## cleavage of the Si–O bond in the oxynitride cluster model Si(NH$_2$)(OH)$_2$–OSiH$_3$ of silicon oxynitride by F⁻ and NH$_4$⁺ in water, associative mechanism, 3 additional explicit waters, preformed etchant complex at 1 mol/L
PBE0-D3(BJ)/SMD//B3LYP-D4 results
remark: this method missed its lab check
complexation free energy at 25 °C (reactant complex minus separated reactants): 8.7 kJ/mol
free energy of the Si–F bond-forming transition state TS1 relative to the isolated reactants at 25 °C: 34.8 kJ/mol
ΔG of the adduct intermediate with respect to the separate reactants at 25 °C: 22.2 kJ/mol
G$_{rel}$(TS2) at 25 °C (Si–O bond rupture, isolated reactants = 0): 54.9 kJ/mol
Gibbs energy ΔG of the post-reactive complex relative to the reactants at infinite separation (25 °C): -2.6 kJ/mol

## the aqueous cleavage of the Ta-O bond of TaO(OH)2-OTaO(OH)2 (a cluster model of Ta2O5) by HF2⁻, 6 further explicit waters, etchant at 1 mol/L, a path on which the metal first binds the new group
r2SCAN-D4/SMD//B3LYP-D4 results
remark: this method missed its lab check; includes the metal's uptake of water; the metal may hold too few waters; forms with a further bridge, which can be much lower, were left out
complexation free energy at 25 °C (reactant complex minus separated reactants): -113.7 kJ/mol
free energy of the Ta–F bond-forming transition state TS1 relative to the isolated reactants at 25 °C: -73.5 kJ/mol
free-energy difference at 25 °C (first intermediate, with the bond intact and a non-water entering group attached to the metal, minus separated reactants): -130.2 kJ/mol
Gibbs free energy of TS2 (Ta–F bond formation and 2 H transfers) relative to the separated reactants at 25 °C: -93.8 kJ/mol
Gibbs free energy change at 25 °C from the separated reactants to the second intermediate, with the bond intact and a new non-water ligand on the metal center: -163.4 kJ/mol
Gibbs free energy change at 25 °C from the isolated reactants to the third transition state (transfer of hydrogen): -130.6 kJ/mol